interstitial Mg impurity in hydrogenated silicon carbonitride dielectric (amorphous SiCN:H, [H] = 21 at.%), q = 0, mean over supercells / r2SCAN (remark: not checked against measurements; the glass is a bond-switching model; the guest binds to a flaw of the glass in some cells; a lower path may be missing; the glass settles at the lowest site, which raises the barrier) / migration barrier over 10 Å from the lowest-energy site: 2.71 eV
an extra Ir atom in amorphous Ta3N5, charge +2, mean over cells / DD-PBE0 on r²SCAN geometries (remark: not checked against measurements; a learned potential made the glass; a lower path may be missing; charge or spin leaves the guest in some cells) / migration barrier over 10 Å from the lowest-energy site: 2.54 eV
extra platinum atom in CH2-bridged organosilicate glass (SiCOH) with a CH2 bridge fraction of 0.25, q = 0, mean over supercells / DD-PBE0 on r²SCAN geometries (remark: not checked against measurements; the glass is a bond-switching model; a lower path may be missing) / migration barrier over 10 Å from the lowest-energy site: 2.02 eV
interstitial La in Si-rich a-SiN:H (13 at.% H), q = +1, mean over supercells / HSE06 on r²SCAN geometries (remark: not checked against measurements; the glass is a bond-switching model) / migration barrier over 10 Å from the lowest-energy site: 3.06 eV
Mo atom inserted into amorphous CaMgSi2O6, q = 0, mean over supercells / r²SCAN+rVV10 on r²SCAN geometries (remark: not checked against measurements; a learned potential made the glass) / migration barrier over 10 Å from the lowest-energy site: 3.73 eV
Ru atom inserted into amorphous Zn2SiO4, q = +2, mean over supercells / r²SCAN+rVV10 on r²SCAN geometries (remark: not checked against measurements; a learned potential made the glass; a lower path may be missing) / migration barrier over 10 Å from the lowest-energy site: 2.75 eV
additional Ge atom in organosilicate glass (SiCOH) containing one CH3 group for every three Si, q = 0, mean over supercells / HSE06 on r²SCAN geometries (remark: not checked against measurements; the glass is a bond-switching model) / migration barrier over 10 Å from the lowest-energy site: 2.77 eV
Mg atom inserted into amorphous La2Si2O7, q = +2, mean over supercells / r²SCAN+rVV10 on r²SCAN geometries (remark: not checked against measurements; a learned potential made the glass; a lower path may be missing; the glass settles at the lowest site, which raises the barrier) / migration barrier over 10 Å from the lowest-energy site: 2.83 eV
an extra Au atom in fluorosilicate glass (SiOF) with 7% F, charge 0, mean over cells / PBEsol on r²SCAN geometries (remark: not checked against measurements; the glass is a bond-switching model) / migration barrier over 10 Å from the lowest-energy site: 0.55 eV
Ni atom inserted into amorphous GeSe, q = 0, mean over supercells / PBEsol on r²SCAN geometries (remark: not checked against measurements; a learned potential made the glass) / migration barrier over 10 Å from the lowest-energy site: 1.16 eV
an extra Rh atom in amorphous Y2Si2O7, charge 0, mean over cells / r2SCAN (remark: not checked against measurements; a learned potential made the glass; a lower path may be missing) / migration barrier over 10 Å from the lowest-energy site: 1.54 eV
an extra Ir atom in amorphous SrTiO3, charge +1, mean over cells / r2SCAN (remark: not checked against measurements; a learned potential made the glass) / migration barrier over 10 Å from the lowest-energy site: 3.16 eV